Simulation summary

r2SCAN meta-GGA run on NiCu (P4/nmm) finished: spectral reflectance R(λ) at 450 nm = 60 %, spectral reflectance R(λ) at 550 nm = 66 %, spectral reflectance R(λ) at 633 nm = 70 %, spectral reflectance R(λ) at 650 nm = 70 %
r2SCAN meta-GGA run on La2YPd4Ge3 (P-4m2, no. 115) finished: spectral reflectance R(λ) at 450 nm = 43 %, spectral reflectance R(λ) at 550 nm = 47 %, spectral reflectance R(λ) at 633 nm = 47 %, spectral reflectance R(λ) at 650 nm = 49 %
r²SCAN+rVV10 run on BaLaTe2 (P63/mmc) finished: spectral reflectance R(λ) at 450 nm = 22 %, spectral reflectance R(λ) at 550 nm = 13 %, spectral reflectance R(λ) at 633 nm = 12 %, spectral reflectance R(λ) at 650 nm = 11 %
r2SCAN meta-GGA run on ThPd6Pb (P4/mmm, no. 123) finished: spectral reflectance R(λ) at 450 nm = 52 %, spectral reflectance R(λ) at 550 nm = 56 %, spectral reflectance R(λ) at 633 nm = 53 %, spectral reflectance R(λ) at 650 nm = 53 %
r²SCAN+rVV10 run on CuAsBr (R-3m, no. 166) finished: spectral reflectance R(λ) at 450 nm = 27 %, spectral reflectance R(λ) at 550 nm = 28 %, spectral reflectance R(λ) at 633 nm = 28 %, spectral reflectance R(λ) at 650 nm = 29 %
r2SCAN meta-GGA run on PuS (R-3m, no. 166) finished: spectral reflectance R(λ) at 450 nm = 28 %, spectral reflectance R(λ) at 550 nm = 47 %, spectral reflectance R(λ) at 633 nm = 58 %, spectral reflectance R(λ) at 650 nm = 57 %
r2SCAN meta-GGA run on Mn3Ni4Ga (I4/mmm, no. 139) finished: spectral reflectance R(λ) at 450 nm = 42 %, spectral reflectance R(λ) at 550 nm = 47 %, spectral reflectance R(λ) at 633 nm = 49 %, spectral reflectance R(λ) at 650 nm = 50 %
r2SCAN meta-GGA run on TiGe2 (Cmcm) finished: spectral reflectance R(λ) at 450 nm = 55 %, spectral reflectance R(λ) at 550 nm = 53 %, spectral reflectance R(λ) at 633 nm = 55 %, spectral reflectance R(λ) at 650 nm = 55 %
r2SCAN meta-GGA run on Ba2Pd4SnAs3 (P-4m2, no. 115) finished: spectral reflectance R(λ) at 450 nm = 23 %, spectral reflectance R(λ) at 550 nm = 51 %, spectral reflectance R(λ) at 633 nm = 59 %, spectral reflectance R(λ) at 650 nm = 59 %
r2SCAN meta-GGA run on Sr3Ca2Au (Immm, no. 71) finished: spectral reflectance R(λ) at 450 nm = 59 %, spectral reflectance R(λ) at 550 nm = 67 %, spectral reflectance R(λ) at 633 nm = 73 %, spectral reflectance R(λ) at 650 nm = 74 %
r2SCAN meta-GGA run on SrMgSn (P-62m, no. 189) finished: spectral reflectance R(λ) at 450 nm = 56 %, spectral reflectance R(λ) at 550 nm = 58 %, spectral reflectance R(λ) at 633 nm = 61 %, spectral reflectance R(λ) at 650 nm = 61 %
r2SCAN meta-GGA run on ErCu4Au (F-43m, no. 216) finished: spectral reflectance R(λ) at 450 nm = 55 %, spectral reflectance R(λ) at 550 nm = 49 %, spectral reflectance R(λ) at 633 nm = 39 %, spectral reflectance R(λ) at 650 nm = 40 %